Simulation summary

We ran BEEF-vdW on MgCdSn2P4 in I-4 and found that its hole eff. mass (directional harmonic avg.) is 0.211 mₑ. When Li2CsP in R-3m is calculated with LMBJ, the hole eff. mass (directional harmonic avg.) is 0.646 mₑ. When Sr2In2O5 in P4/mmm is calculated with SCAN+rVV10 (remark: doubtful), the hole eff. mass (directional harmonic avg.) is 0.765 mₑ. When ScHOSe in P2_1/m is calculated with DFT (PBEsol), the hole eff. mass (directional harmonic avg.) is 0.615 mₑ, the Voigt–Reuss–Hill shear modulus is 29.13 GPa, the modulus of elasticity (Hill average) is 77.66 GPa, the νH is 0.333 and the polycrystalline longitudinal sound velocity is 5.264 km s⁻¹. We ran HSE06+D3(BJ) on NbNaOCl4 in C2 (remark: doubtful) and found that its hole eff. mass (directional harmonic avg.) is 2.901 mₑ. When Ba4Se3Te in Pmmm is calculated with TASK, the hole eff. mass (directional harmonic avg.) is 0.571 mₑ. When Zn3AsBrCl2 in Pm is calculated with DFT (PBEsol), the hole eff. mass (directional harmonic avg.) is 0.287 mₑ, the Voigt–Reuss–Hill shear modulus is 12.51 GPa, the modulus of elasticity (Hill average) is 32.51 GPa, the frequency of the highest optical mode at Γ in the computed cell is 300.2 cm^-1, the energy of mixing ΔE_mix (reference states: Zn3AsCl3 and Zn3AsBr3, both in space group Pm) is 6.066 meV/atom and the νH is 0.300. We ran r2SCAN-L on GaSc4YN6 in P-3m1 and found that its hole eff. mass (directional harmonic avg.) is 0.595 mₑ. We ran SCAN+rVV10 on BiZnLiF6 in P3 and found that its hole eff. mass (directional harmonic avg.) is 2.330 mₑ. We ran DFT (r2SCAN) on Al5P4As in I-4 and found that its hole eff. mass (directional harmonic avg.) is 0.347 mₑ. We ran vdW-DF3-opt2 on Zn3Sb6SeS2 in Cm and found that its hole eff. mass (directional harmonic avg.) is 0.124 mₑ. When Al2MgGeN4 in Pm is calculated with DFT (PBEsol), the hole eff. mass (directional harmonic avg.) is 1.073 mₑ, the Voigt–Reuss–Hill shear modulus is 98.06 GPa, the modulus of elasticity (Hill average) is 248.0 GPa, the νH is 0.265 and the polycrystalline longitudinal sound velocity is 8.903 km s⁻¹. We ran rVV10 on Au4Se4Br3Cl in P1 (remark: doubtful) and found that its hole eff. mass (directional harmonic avg.) is 1.343 mₑ. We ran SOGGA on Li2GeSiS4 in Fmm2 and found that its hole eff. mass (directional harmonic avg.) is 0.370 mₑ. We ran DFT (r2SCAN) on Zn2Ag2TeO6 in C2/m and found that its hole eff. mass (directional harmonic avg.) is 1.644 mₑ, its Voigt–Reuss–Hill shear modulus is 24.78 GPa, its modulus of elasticity (Hill average) is 67.12 GPa, its νH is 0.354 and its polycrystalline longitudinal sound velocity is 4.214 km s⁻¹. We ran rVV10 on PtZrTiSe6 in P312 (remark: doubtful: the gap is so narrow that the bands may be inverted) and found that its hole eff. mass (directional harmonic avg.) is 0.329 mₑ.